Computed values

* Ca2CuSnGeAs [P2_1/m, no. 11]: r²SCAN energy given off on taking up N2 1.55 eV per molecule, mass that the first step takes up as N2 6.8 %
* Ca2CuGe2As [R3m, no. 160]: r²SCAN energy given off on taking up N2 1.55 eV per molecule, mass that the first step takes up as N2 7.7 %
* Zr2Ir3Pt3 [P6_3/mmc, no. 194]: r²SCAN energy given off on taking up N2 1.51 eV per molecule, mass that the first step takes up as N2 1.4 %
* LiPt2Al [I4/mmm, no. 139]: r²SCAN energy given off on taking up N2 1.67 eV per molecule, mass that the first step takes up as N2 3.3 %
* CaCuBi [P6_3/mmc, no. 194]: r²SCAN energy given off on taking up N2 0.90 eV per molecule, mass that the first step takes up as N2 1.5 %
* Sr2HgPb [P4/mmm, no. 123], species: N2, one step: N2: r²SCAN energy given off on taking up N2 0.84 eV per molecule, mass that the first step takes up as N2 4.8 %
* MnCuSb [F-43m, no. 216]: r²SCAN energy given off on taking up N2 1.52 eV per molecule, mass that the first step takes up as N2 3.9 %
* Ca2CuSn2As [R3m]: r²SCAN energy given off on taking up N2 0.83 eV per molecule, mass that the first step takes up as N2 3.1 %
* Li3Pt6Al [Cmmm, no. 65]: r²SCAN energy given off on taking up N2 1.68 eV per molecule, mass that the first step takes up as N2 1.1 %
* SrTl2 [P6_3/mmc, no. 194]: r²SCAN energy given off on taking up N2 0.52 eV per molecule, mass that the first step takes up as N2 5.6 %